Simulation summary

Within DFT (PBE), Hf3O4NCl (P-3m1) is found to have a net magnetization of 0.00 μB/atom.